compound  symmetry  theory  result  experiment
monoclinic Ba$_8$In$_8$O$_{19}$  Cm  HSE06  theoretical E$_g$ 2.51 eV  -
hexagonal Zr$_2$V$_3$Ni  P6$_3$/mmc  r2SCAN  crystal density 6.85 g/cm^3; ΔE vs. competing phases 27 meV/atom; atomisation energy per atom 5.13 eV atom⁻¹; density of states at the Fermi level 0.78 per eV per atom  -
hexagonal Cu$_3$Sn  P6$_3$/mmc  r2SCAN  crystal density 9.13 g/cm^3; ΔE vs. competing phases 25 meV/atom; density of states at the Fermi level 0.24 per eV per atom  Cu3Sn (phase not stated): density = 8.9 g/cm³ (298 K)
(1 1 0)-oriented pyrochlore terbium titanate surface  -  r2SCAN  specific surface energy 1.29 J m⁻²  -